amorphous In-Ga oxide (In:Ga = 1:1), O atom (bonded to 1 In and 2 Ga; 3.76 Å from the defect) at an O vacancy holding one H (charge +1; as H on metal; the missing O was bonded to 1 In and 3 Ga; nearest metals Ga at 1.8 Å, In at 2.0 Å, Ga at 2.5 Å, Ga at 2.7 Å and Ga at 3.0 Å) by LAK on r2SCAN geometries (remark: such values missed their lab check; a learned potential made the glass) -> quadrupole coupling C_Q of ¹⁷O 4.87 MHz
MoSi2, (1 1 -1) surface, C11b structure, unreconstructed, vicinal to (110), second lowest-energy edge termination in PBEsol at midway chemical potentials, whose least coordinated atom is Si with 5 neighbours, stoichiometric by LDA on rescaled PBEsol geometries (remark: not checked against measurements) -> work function 4.7 eV
reaction of the SiO2 model cluster Si(OSiH3)F2-OSiH3 with OH⁻ and N(CH3)4⁺ in water that breaks the Si–O bond, 3 additional explicit water molecules, 1 M preassociated etchant, associative pathway by ωB97M-V/SMD//B3LYP-D4 (remark: this method missed its lab check) -> Gibbs energy of the reactant complex relative to the separated reactants (25 °C) 23.2 kJ/mol, Gibbs energy of the first transition state relative to the separated reactants (Si-O forms and H transfer, 25 °C) 34.9 kJ/mol, Gibbs energy of the intermediate relative to the separated reactants (adduct, 25 °C) -61.8 kJ/mol, Gibbs energy of the second transition state relative to the separated reactants (Si-O breaks, 25 °C) 3.8 kJ/mol, Gibbs energy of the product complex relative to the separated reactants (25 °C) -52.2 kJ/mol
clean RuAl(110) slab, surface Al atom (bonded to 6 Ru and 2 Al, and to Cl and Mo of the adsorbate; level with the adsorbate-free surface's top heavy atom) beside reacted MoCl5 (split into Cl4Mo (on Al and Ru) and Cl (on Al and Ru)), 1.00 nm⁻² coverage by RPBE ΔSCF on r2SCAN+rVV10 geometries (remark: its lab check passed, but had no case like this; other products may be lower) -> core-level Al 2p3/2 binding-energy shift (relative to the substrate's own line) 0.61 eV